DFT results

Crystal & Symmetry & Case & Functional & Remark & Result \\
\hline
Mo((CH3)3CN)2(N(CH3)2)2 adsorbed on Mo(321) precovered with 1.8 (CH3)3CN per nm² & - & 1.67 nm² cell & rev-vdW-DF2 & it may split as it lands & sum of net atomic Bader charges over the adsorbate -0.74 e; change in surface work function after adsorption -0.55 eV; highest adsorbate normal-mode frequency (harmonic approximation) 3057 cm^-1 \\
clean GaAs(110) & - & reaction Ga(CH3)3(g) → Ga(CH3)2* + CH3* (dissociative adsorption; Ga(CH3)2 goes to the Sb atom and CH3 to the Ga atom) at two bonded surface atoms (bare Ga and bare Sb), 1.35 nm² cell & transition-state theory on rev-vdW-DF2//r2SCAN+rVV10 & r2SCAN+rVV10 missed its lab check on barriers & log10 of the number of barrier crossings per second per free site from the gas at 1 Torr, 400 °C 1.8; log10 of the number of barrier crossings per second per free site from the gas at 1 Torr, 550 °C 1.4; log10 of the number of barrier crossings per second per free site from the gas at 1 Torr, 700 °C 1.2; log10 of the rate constant in s⁻¹ from the adsorbed state at 400 °C 10.6; log10 of the rate constant in s⁻¹ from the adsorbed state at 550 °C 11.0; log10 of the rate constant in s⁻¹ from the adsorbed state at 700 °C 11.2 \\
4H-SiC & P6$_{3}$mc & nitrogen–oxygen complex (N$_\text{C}$–O$_\text{C}$), C h site and C k site, spin polarization 1 μB at q=0, 0 μB at q=-1, metastable atomic arrangement at q=-1 & r2SCAN + one-dimensional multiphonon theory with HSE06 coupling & one charge is never the lowest (negative U); one charge would lose its carrier to a band; from an extrapolated curve; other routes probably dominate; such values missed their lab check badly, and real capture can be far faster & direct non-radiative multiphonon capture cross-section for holes at 300 K, defect initially in charge state -1 5e-23 cm² \\
monolayer MoSe$_{2}$ with an adsorbed Sb_6 cluster & - & adsorption only, no surface reaction & PBEsol & the same calculation in r2SCAN+rVV10 missed its lab check; the flat form isn't level & flat-lying to heaped or upright conversion energy -1.83 eV \\
CH2CH(CH)O adsorbed on Ir(100) & - & - & rev-vdW-DF2 & this method missed its lab check & formation energy relative to CH$_{4}$(g), H$_{2}$O(g) and H$_{2}$(g) 2.36 eV \\
bixbyite In$_{2}$O$_{3}$ & Ia$\bar{3}$ & magnesium on the indium site (Mg$_\text{In}$), at the In site with 6 O neighbors (average distance 2.19 Å), spin moment 1 μB in the 0 charge state and 0 μB in the -1 charge state, with the -1 charge state in a metastable structure & DD-r2SCAN + one-dimensional multiphonon theory with HSE06 coupling & the same atoms are lower as another defect; such values missed their lab check badly, and real capture can be far faster & direct multiphonon electron capture cross-section at 300 K, charge state 0 1.1e-18 cm² \\
AlN(10$\bar{1}$0) with one OH on each surface Al atom and one H on each surface N atom & - & C atom (bonded to 3 H and Ga; one of 3 alike) of intact adsorbed GaMe3, adsorbed at an areal density of 1.08/nm² & r2SCAN ΔSCF on r2SCAN+rVV10 geometries & its lab check passed, but had no case like this; the surface is metastable, as it has a lower form & C 1s binding energy (referenced to the vacuum level of the adsorbate-free surface, calibrated to one measured line) 287.91 eV \\
a-InGaO (In:Ga = 1:1) & - & O atom (bonded to 3 Ga; 3.12 Å from the defect) at interstitial H (charge +1; as a hydroxyl; nearest metals Ga at 2.4 Å, In at 2.6 Å, In at 2.6 Å, In at 2.7 Å and In at 2.9 Å) & LAK on r2SCAN geometries & such values missed their lab check; a learned potential made the glass & ¹⁷O quadrupolar coupling constant C_Q 4.66 MHz \\
polar Pca2_1 Hf$_{0.5}$Zr$_{0.5}$O$_{2}$(001) slab between two RuAl(110) electrodes held at the same potential & - & 8 cation planes thick, ordered alloy, CsCl-type RuAl strained to fit the film, abrupt single-domain model, polarization counted from cubic fluorite, with 1/2 H added for each outermost cation at its top interface, polarized toward the top interface, planes counted from the interface that the polarization points away from & r2SCAN+rVV10 & not checked against measurements & avg. cation Bader charge, cation plane no. 7 2.67 e; avg. cation Bader charge, cation plane no. 8 2.41 e \\
V_O + 2F defect close to the β-Ga$_{2}$O$_{3}$($\bar{2}$01)/amorphous SiO$_{2}$ interface & - & 1.0 Å from interface 1 on the β-Ga$_{2}$O$_{3}$ side & r2SCAN & one site in one model; shallow levels aren't counted & stable charge across the gap of β-Ga2O3 0.00 e \\
amorphous SiO2 on amorphous InGaZnO4 & - & Si atom (bonded to 5 O at 1.69 to 1.79 Å; bonded to the added O; 2.1 Å into the amorphous SiO2 from the interface) at interstitial O (charge -2; 1.6 Å into the amorphous SiO2 from the interface) in a stack & r2SCAN ΔSCF on HSE06 geometries & atoms' shifts narrowly missed their lab check; one small model of the interface; includes a wider rearrangement of the stack; atoms move off their sites; the frozen core made Si's shifts 12% too large in test molecules & ΔE$_{B}$(Si 2p) relative to the same atom in the defect-free system -1.40 eV \\
the gas-phase protolysis ZrF4 + HN(CH3)2 → Zr(N(CH3)2)F3 + HF & - & - & PBE0-D3(BJ)//ωB97X-D3(BJ) & the same calculation in ωB97M-V missed its lab check on transition metals' reaction enthalpies & enthalpy of reaction at 298 K 95.2 kJ mol⁻¹ \\
β-Si$_{3}$N$_{4}$(0001) with surface densities of 6.0 nm⁻² for NH$_{2}$ and 6.0 nm⁻² for NH & - & band of the Si-N stretch of NH2 bonded to Si (mixed with the motion of the slab's own bonds; 7 modes per cell) at the reacting site before the step N-H* + HfI4 → N-HfI3* + HI, cell area 1.5 nm² & PBEsol & not checked against measurements & infrared intensity per cell for polarization perpendicular to the surface 95 km/mol \\
fluorinated rutile GeO$_{2}$(110) surface (5.6 terminal and 5.6 bridging F per nm²) after adsorption of 0.9 HF per nm² & - & 1.07 nm² surface cell & r2SCAN+rVV10 & sensitive to the slab's thickness & no. of broken back bonds (whole cell) 0 \\
pristine TiN (100) facet & - & Si atom (bonded to 3 H and N, and to N of the surface) of intact adsorbed SiH3(NMe2), adsorbed at an areal density of 0.86/nm² & RPBE ΔSCF on r2SCAN+rVV10 geometries & its lab check passed, but had no case like this & Si 2p3/2 binding energy (referenced to the Fermi level, calibrated to one measured line) 101.56 eV \\
low quartz (SiO$_{2}$) & - & mercury on the silicon site (Hg$_\text{Si}$), charge -1, spin 1/2, about C2 symmetry, nucleus: Si with 4 O at 1.59 to 1.63 Å, 3.21 Å from the atom with the most spin, mean of 2 alike & PBEsol on HSE06 geometries & the isotropic part lacks core polarization & Si-29 contact hyperfine constant 5.90 MHz; axial spin-dipolar term b of the ²⁹Si A-tensor (A∥ = a$_{iso}$ + 2b) -0.66 MHz \\
hydroxylated α-Al2O3(1-102), with 4.1 terminal OH and 4.1 bridging OH per nm² & - & loss peak (mostly the O-H stretch of hydrogen-bonded OH bonded to three Al) in the infrared difference spectrum (after less before, reacting groups only, field normal to the surface, 20 cm-1 line width) of the step O-H* + SiMe3(NMe2) → O-SiMe3* + HNMe2, 1.2 nm² cell & r2SCAN+rVV10 & not checked against measurements; the product may have lower forms & I$_{IR}$ lost per cell (one line of equal height) 420 km/mol \\
Ir_4 cluster on the clean m-ZrO$_{2}$($\bar{1}$11) surface & - & most stable configuration found, no reaction with the surface & r2SCAN+rVV10 & this method missed its lab check; rests on an intact structure that is metastable against reacting with the surface & average adatom–adatom binding energy per atom of the cluster, isolated-adatom reference (positive = attractive) 1.82 eV; E$_{detach}$ (one atom to an isolated adatom) 2.48 eV; energy to split into supported clusters of 2 and 2 atoms 2.82 eV \\
Co & P6$_{3}$/mmc & substrate-free layer, 1.1 nm thick, parallel to the (11$\bar{2}$0) plane, 9-layer slab & PBEsol & a lower magnetic state may have been missed & maximum magnetic moment per atomic site 1.86 μB; lowest signed atom-resolved magnetic moment (positive along the largest moment) 1.55 μB; net magnetic moment per 18-atom cell (sum of atomic moments) 29.62 μB \\
RuAl & Pm-3m & randomly placed Si atoms on Al sites, 6.1 per 100 lattice sites, or 12% of the Al sites & r2SCAN on PBEsol geometries & - & Fermi-level DOS per atom 0.69 states/(eV atom) \\
beta-Ga$_{2}$O$_{3}$ & C2/m & calcium–vacancy complex (Ca$_\text{Ga}$–Vac$_\text{O}$), CN(Ga site) = 6 O at 2.00 Å on average, CN(O site) = 3 Ga at 1.87 Å on average, total moment 1 μ_B in the 0 charge state and 0 μ_B in the -1 charge state, using the metastable structure of the 0 charge state & HSE06 & one charge is never the lowest (negative U); the host also self-traps holes; such barriers missed their lab check, and real ones can be far lower & classical h⁺ capture barrier (CCD curve crossing, q$_{initial}$ = -1) 0.24 eV; hole capture barrier from Marcus theory (initial charge state -1) 0.12 eV \\
Fe migration in bulk Cu & - & - & RPBE & the same calculation in r2SCAN missed its lab check & diffusion activation energy Q, including any defect formation 1.76 eV \\
interstitial H at the coincidence heterointerface joining Si-terminated NiSi$_{2}$(111) to N-terminated TiN(111) & - & 1 solute per 0.88 nm², 7:12 surface unit cell match, twist angle 10.9°, TiN strain -2.8% and -2.8% & RPBE & not checked against measurements; an idealized interface, with no sites tried inside the TiN & segregation energy at the most stable site, relative to an interstitial site in bulk NiSi$_{2}$ (negative = favourable) -1.62 eV \\
aqueous oxidation of the Si-Si bond of SiF-Si across the dimer of a nine-atom cage cut from Si(100) and capped with H (a cluster model of silicon) by HO2⁻ & - & 3 more waters included explicitly, 1 mol dm⁻³ etchant, oxidation proceeds stepwise & r2SCAN-D4/SMD//B3LYP-D4 & this method missed its lab check & ΔG(INT) vs. separated reactants (adduct, 25 °C) -27.4 kJ mol⁻¹; Gibbs free energy of TS2 (Si–O formation, Si–Si and O–O cleavage, H transfer) relative to the separated reactants at 25 °C -28.2 kJ mol⁻¹ \\
a-GaZnO (Ga:Zn = 1:2) & - & O atom (neighbours Ga at 1.84 Å (which has 4 O), Zn at 1.87 Å (4 O), Zn at 1.99 Å (4 O); 2.63 Å from the defect) at an O vacancy (charge +2; the missing O was bonded to 1 Ga and 2 Zn; nearest metals Zn at 2.1 Å, Ga at 2.5 Å, Zn at 2.5 Å, Ga at 2.6 Å and Ga at 3.7 Å), broadened by 1 eV, energy scale aligned to the experimental peak of ZnO & LAK with a full core hole on r2SCAN geometries & such values missed their lab check; a learned potential made the glass & X-ray absorption onset E$_{onset}$ at the O K edge (0.25 Mb criterion) 532.11 eV; spectral centroid E$_{c}$ of the oxygen K-edge absorption in the range 528 to 548 eV 538.56 eV; energy of the 1st of 3 peaks in the oxygen K-edge X-ray absorption spectrum 533.6 eV; O K-edge absorption peak energy (2nd of 3 peaks) 536.5 eV; position of the 3rd of 3 oxygen K-edge X-ray absorption peaks 544.3 eV \\
2H-stacked WSe$_{2}$ (P63/mmc) in which iron substitutes for 4.17% of the tungsten atoms (impurity density 6.7×10²⁰ cm⁻³) & - & bulk layered crystal, periodic array of neutral dopants, at the pristine r2SCAN+rVV10 lattice, dopant on a -6m2 site, spin-orbit coupling not included & LAK on r2SCAN+rVV10 geometries & not checked against measurements; another form is close in energy, and other methods may prefer it & energy of the conduction valley at 0.25 of the way from K to H relative to the band edge in the undoped host 0.263 eV; energy of the K valence-band valley below the valence-band maximum in the undoped host 0.222 eV \\
gas-phase dissociation TeCl(NEt2)⁺ → Te(NEt2) + Cl⁺ & - & - & ωB97M-V//ωB97X-D3(BJ) & not checked against measurements; the ion is at best metastable & 0 K dissociation energy 8.06 eV \\
shorted metal-ferroelectric-metal structure of Pca2_1 Hf$_{0.5}$Zr$_{0.5}$O$_{2}$(111) with Ru(0001) as top and bottom electrodes & - & 6 cation planes thick, ordered alloy, hcp Ru strained to fit the film, abrupt single-domain model, polarization counted from cubic fluorite, with In in place of all the outermost cations and 1/2 O removed for each outermost cation at its top interface, polarized away from the top interface & PBEsol on r2SCAN+rVV10 geometries & not checked against measurements & shift in the top-electrode electron injection barrier, referenced to the stoichiometric interface 0.82 eV \\
molybdenum-doped Ga$_{2}$O$_{3}$ in the α (R-3c) phase (Mo on 3.12% of Ga sites, 1.3×10²¹ Mo atoms per cm³) & - & neutral dopants in a periodic supercell, undoped r2SCAN lattice parameters, without SOC & HSE06 on r2SCAN geometries & not checked against measurements & magnetic moment per dopant atom 3 μB; magnetic moment of the molybdenum atom 2.52 μB; spin magnetic moment on the atoms coordinating Mo 0.10 μB \\
a-HfO$_{2}$ with OH coverage of 6.7 nm⁻² & - & C atom (in C7H12HfNO; bonded to H, 2 C and Hf; one of 5 alike) of the adsorbed product of the step O-Hf(C5H5)(NMe2)2* + H2O → O-Hf(C5H5)(NMe2)(OH)* + HNMe2 (earlier: HfCp(NMe2)3 binds at O-H and loses NMe2 as HNMe2), adsorbed at an areal density of 0.84/nm² & r2SCAN ΔSCF on r2SCAN+rVV10 geometries & not checked against measurements; one small patch, and a learned potential made the glass; the product may have lower forms & C 1s ΔBE relative to C bound to H, 2 C and Hf in gaseous CpHf[N(CH3)2]3 -0.66 eV; initial-state part of the C 1s shift (relative to C bonded to H, 2 C and Hf in gaseous HfCp(NMe2)3) 0.10 eV; final-state shift ΔE$_{f}$ of the C 1s level relative to C bonded to H, 2 C and Hf in gaseous (C5H5)Hf(NMe2)3 -0.76 eV \\
H-decorated O vacancy near the Al$_{2}$O$_{3}$ interface on the In-terminated InAs(001) surface & - & 0.4 Å into the amorphous Al2O3 from interface 1, the upper cation-terminated (001) face of InAs against Al2O3 & HSE06 & one site in one model; the passivant doesn't stay bonded at the defect; includes a wider rearrangement of the stack; its depth differs with its charge; this method missed its lab check & E$_{t}$ − E$_{v}$ (+3/+1), InAs 0.08 eV \\
C interstitial near the Al$_{2}$O$_{3}$/4H-SiC(0001) interface & - & 1.7 Å into the 4H-SiC from interface 2, the C face, (000-1), of 4H-SiC against Al2O3, bonded to 2 C at charge +2, bonded to 2 C + 1 Si at charge -2 & HISS & one site in one model; a metastable level in HSE06; includes a wider rearrangement of the stack; the defect moves or rebonds away from this site; not converged with the cell's size; the same calculation in HSE06 missed its lab check & E(+2/+1) − E$_{V}$ in terms of the 4H-SiC valence band edge 1.60 eV; E(+1/0) − E$_{V}$ in terms of the 4H-SiC valence band edge 1.06 eV \\